{"formula": "AlN(10-10), with one NH2 on each top Al and one H on each top N", "case": "C atom (in C5H7O2, which has no bond to the surface; bonded to 3 H and C; one of 2 alike) of reacted acetylacetone (enol) (split into C5H7O2 (with no bond to the surface) and H (on N)), coverage 1.08 per nm²", "xc": "r²SCAN ΔSCF on r²SCAN+rVV10 geometries", "remark": "not checked against measurements; other products may be lower", "C 1s core-level shift relative to C bonded to 3 H and C in gas-phase Hacac, averaged over 2 such atoms [eV]": -1.76, "initial-state part of the C 1s shift (relative to C bonded to 3 H and C in gaseous Hacac, a mean over 2 such atoms) [eV]": -0.66, "final-state (screening) part of the C 1s shift (relative to C bonded to 3 H and C in gaseous Hacac, a mean over 2 such atoms) [eV]": -1.10}
{"formula": "Ru(0001), with a full layer of H in fcc hollows", "case": "C atom (in C8H21HfO4; bonded to 3 H and C; C-C 1.51 Å) of reacted Hf(OEt)4 (turned into C8H21HfO4 (with H from the slab, on Ru)), coverage 0.63 per nm²", "xc": "PBEsol ΔSCF on r²SCAN+rVV10 geometries", "remark": "not checked against measurements; other products may be lower; the hole is probably overscreened in this small cell", "core-level C 1s binding-energy shift (relative to C bonded to 3 H and C in gaseous Hf(OEt)4, after adding the adsorbate-free surface's work function) [eV]": -0.01}
{"formula": "uncovered (110) face of tungsten", "case": "C atom (bonded to 3 H and C; one of 3 alike) of intact adsorbed (2,4-dimethylpentadienyl)(ethylcyclopentadienyl)ruthenium, coverage = 0.88/nm2", "xc": "RPBE ΔSCF on r²SCAN+rVV10 geometries", "remark": "not checked against measurements; partly dissociated, with a bond stretched by over 18%", "core-level C 1s binding-energy shift (relative to C bonded to 3 H and C in gaseous Ru(EtCp)(dmpd), C-C 1.50 Å, after adding the adsorbate-free surface's work function) [eV]": -0.51}
{"formula": "4H-silicon carbide", "case": "germanium atom occupying a silicon lattice site next to a vanadium atom occupying a silicon lattice site, 4H polytype, charge +1, on the Si site with 4 C at 1.89 to 1.90 Å and the Si site with 4 C at 1.88 to 1.89 Å, atom: C with 2 Si at 1.89 Å, 1 V at 1.92 Å and 1 Ge at 1.99 Å, 1.9 Å from the defect", "xc": "PBEsol ΔSCF on r²SCAN geometries", "remark": "such values missed their lab check", "C 1s core-level shift relative to the same site in the perfect crystal [eV]": 0.50, "C 1s core-level binding energy shift relative to the average over C sites in the perfect crystal [eV]": 0.53}
{"formula": "clean Si(100)-p(2×2) surface with asymmetric dimers", "case": "C atom (in C6H16NSi; bonded to 3 H and C; one of 4 alike) of reacted SiH3(NiPr2) (split into C6H16NSi (on Si) and H (on Si)), coverage = 0.85/nm2", "xc": "r²SCAN ΔSCF on r²SCAN+rVV10 geometries", "remark": "not checked against measurements; other products may be lower", "C 1s CLS vs. the C site with 3 H and one C as bonded neighbors in gas-phase SiH3(NiPr2) [eV]": 0.22}
{"formula": "SiO2 (amorphous, 4.1 surface OH per nm²)", "case": "C atom (in a molecule with no bond to the surface; bonded to 3 H and C; one of 2 alike) of intact adsorbed HNEt2, coverage = 0.69/nm2", "xc": "PBEsol ΔSCF on r²SCAN+rVV10 geometries", "remark": "not checked against measurements; one small patch, and a learned potential made the glass; the surface is metastable, as it has a lower form; at best metastable, as a reacted form is lower", "core-level C 1s binding-energy shift (relative to C bonded to 3 H and C in gaseous HNEt2) [eV]": -0.52}
{"formula": "pristine (-111) facet of m-HfO2", "case": "C atom (in C2H6N; bonded to 3 H and N; one of 2 alike) of the adsorbed product of the step SiH(NMe2)3 → SiH(NMe2)2* + NMe2*, coverage = 0.76/nm2", "xc": "r²SCAN ΔSCF on r²SCAN+rVV10 geometries", "remark": "not checked against measurements; the product may have lower forms", "ΔBE(C 1s) vs. C bonded to 3 H and N in SiH(NMe2)3(g) [eV]": -1.10, "C 1s BE shift (initial-state only, vs. C bound to 3 H and N in (Me2N)3SiH gas) [eV]": 0.08, "final-state contribution to the C 1s core-level shift vs. C bonded to 3 H and N in gas-phase SiH(NMe2)3 [eV]": -1.18}
{"formula": "pristine (001) facet of m-ZrO2", "case": "C atom (in CH3O; bonded to 3 H and O) of reacted MeOH (split into CH3O (on Zr) and H (on O)), coverage = 0.93/nm2", "xc": "r²SCAN ΔSCF on r²SCAN+rVV10 geometries", "remark": "not checked against measurements; the surface is metastable, as it has a lower form; other products may be lower", "C 1s BE shift referenced to C with 3 H and one O as bonded neighbours in methanol vapour [eV]": -0.80, "initial-state part of the C 1s shift (relative to C bonded to 3 H and O in gaseous MeOH) [eV]": 0.84, "final-state (screening) part of the C 1s shift (relative to C bonded to 3 H and O in gaseous MeOH) [eV]": -1.64}
{"formula": "clean Ge(100)-p(2×2) surface with asymmetric dimers", "case": "C atom (bonded to H, 2 C and Ru; one of 9 alike) of intact adsorbed RuCp2, coverage = 0.78/nm2", "xc": "r²SCAN ΔSCF on r²SCAN+rVV10 geometries", "remark": "not checked against measurements; partly dissociated, with a bond stretched by over 18%", "core-level C 1s binding-energy shift (relative to C bonded to H, 2 C and Ru in gaseous RuCp2) [eV]": -0.39, "initial-state part of the C 1s shift (relative to C bonded to H, 2 C and Ru in gaseous RuCp2) [eV]": 1.36, "final-state (screening) part of the C 1s shift (relative to C bonded to H, 2 C and Ru in gaseous RuCp2) [eV]": -1.75}
{"formula": "Mo(110), with half a layer of O in threefold hollows (2×1)", "case": "C atom (bonded to 3 H and C; one of 2 alike) of intact adsorbed iPrOH, coverage 0.89 per nm²", "xc": "r²SCAN ΔSCF on r²SCAN+rVV10 geometries", "remark": "not checked against measurements; the hole is probably overscreened in this small cell", "core-level C 1s binding-energy shift (relative to C bonded to 3 H and C in gaseous iPrOH, a mean over 2 such atoms, after adding the adsorbate-free surface's work function) [eV]": -0.17, "final-state (screening) part of the C 1s shift (relative to C bonded to 3 H and C in gaseous iPrOH, a mean over 2 such atoms, after adding the adsorbate-free surface's work function) [eV]": -1.59}
{"formula": "uncovered (111) face of platinum", "case": "C atom (in CH3; bonded to 3 H, and to Pt of the surface) of the adsorbed product of the step OMe* → O* + CH3* (earlier: OMe is adsorbed alone), coverage = 0.94/nm2", "xc": "PBEsol ΔSCF on r²SCAN+rVV10 geometries", "remark": "not checked against measurements; the program warned about the relaxation's electronic state; the product may have lower forms", "core-level C 1s binding-energy shift (relative to C bonded to 3 H and O in gaseous MeOH, after adding the adsorbate-free surface's work function) [eV]": -3.59}
{"formula": "uncovered (0001) face of titanium", "case": "C atom (in C5H14NSi; bonded to 3 H and Si; one of 3 alike) of reacted SiMe3(NMe2) (split into C5H14NSi (on Ti) and H (on Ti)), coverage = 0.84/nm2", "xc": "RPBE ΔSCF on r²SCAN+rVV10 geometries", "remark": "not checked against measurements; other products may be lower; the hole is probably overscreened in this small cell; a charge-transfer final state, so the main line may lie higher", "core-level C 1s binding-energy shift (relative to C bonded to 3 H and Si in gaseous SiMe3(NMe2), after adding the adsorbate-free surface's work function) [eV]": -0.11}
{"formula": "hydroxylated hexagonal La2O3(0001), with 10.0 OH per nm²", "case": "C atom (in C2H5Al; bonded to 2 H, C and Al) of the adsorbed product of the step O-H* + O-AlEt2* → (O)2AlEt* + C2H6 (earlier: AlEt3 monomer binds at O-H and loses Et as C2H6), coverage 0.83 per nm²", "xc": "r²SCAN ΔSCF on r²SCAN+rVV10 geometries", "remark": "not checked against measurements; one of several forms of this termination; the surface is metastable, as it has a lower form; the product may have lower forms; a little less sure, as it converged slowly", "XPS chemical shift of C 1s with respect to C bound to 2 H, C and Al in gaseous triethylaluminium [eV]": -2.09, "final-state (screening) contribution to the C 1s core-level shift relative to C bonded to 2 H, C and Al in gaseous AlEt3 [eV]": -0.80}
{"formula": "α-Al2O3 (0001) (hydroxylated, bridging OH: 15.3 nm⁻²)", "case": "C atom (in a molecule with no bond to the surface; bonded to 3 H and C; one of 3 alike) of intact adsorbed (3-aminopropyl)triethoxysilane, coverage = 0.73/nm2", "xc": "HSE06 ΔSCF on r²SCAN+rVV10 geometries", "remark": "not checked against measurements", "core-level C 1s binding-energy shift (relative to C bonded to 3 H and C in gaseous APTES) [eV]": -0.25}
{"formula": "clean NiAl(110) surface", "case": "C atom (bonded to 2 C and O) of intact adsorbed phenol, coverage = 1.08/nm2", "xc": "r²SCAN ΔSCF on r²SCAN+rVV10 geometries", "remark": "not checked against measurements", "core-level C 1s binding-energy shift (relative to C bonded to O and 2 C in gaseous phenol, after adding the adsorbate-free surface's work function) [eV]": -0.86, "initial-state part of the C 1s shift (relative to C bonded to O and 2 C in gaseous phenol, after adding the adsorbate-free surface's work function) [eV]": 1.32, "final-state (screening) part of the C 1s shift (relative to C bonded to O and 2 C in gaseous phenol, after adding the adsorbate-free surface's work function) [eV]": -2.18}
{"formula": "surface-hydroxylated anatase TiO2(001) (4.7 OH_t/nm²)", "case": "C atom (in C5H9N2, which has no bond to the surface; bonded to 3 H and N; one of 2 alike) of reacted 1,3-dimethylimidazol-2-ylidene (turned into C5H9N2 (with H from the slab, with no bond to the surface)), coverage = 0.78/nm2", "xc": "r²SCAN ΔSCF on r²SCAN+rVV10 geometries", "remark": "not checked against measurements; the real surface's full reconstruction is left out; other products may be lower", "core-level C 1s binding-energy shift (relative to C bonded to 3 H and N in gaseous IMe) [eV]": 0.71, "initial-state part of the C 1s shift (relative to C bonded to 3 H and N in gaseous IMe) [eV]": 1.78, "final-state (screening) part of the C 1s shift (relative to C bonded to 3 H and N in gaseous IMe) [eV]": -1.07}